First-principles data

interstitial O in amorphous InGaZnO4 of low density (5.53 g/cm³), at a site where it rests at charge 0 as a peroxide ion, with O bonded to Zn at 2.05 Å, Zn at 2.05 Å, Zn at 2.35 Å, and O bonded to Zn at 2.14 Å, In at 2.20 Å, In at 2.26 Å, Fermi level at the conduction band minimum, against ½O2 by HSE06 (relaxed in HSE06) (remark: a learned potential made the glass; not checked against measurements, and a related check on crystals missed; one site in one model) => formation energy (charge 0) 1.06 eV, formation energy (charge -1) 0.25 eV, formation energy (charge -2) -1.00 eV
α-cristobalite SiO2(101) with 4.9 single silanols per nm², Hf atom (in C4H15HfN2O3Si; bonded to 3 O and N, and to 2 O of the surface) of the adsorbed product of the step Hf-O-H* + SiH(NMe2)3 → Hf-O-SiH(NMe2)2* + HNMe2 (earlier: HfCl4 binds at O-H and loses Cl as HCl, then H2O replaces the grafted group's Cl with OH, releasing HCl (three times)), coverage 0.61 per nm² by PBEsol ΔSCF on r2SCAN+rVV10 geometries (remark: not checked against measurements; the product may have lower forms; less sure for a transition metal in a compound) => core-level Hf 4f7/2 binding-energy shift (relative to Hf bonded to 4 Cl in gaseous HfCl4) -1.70 eV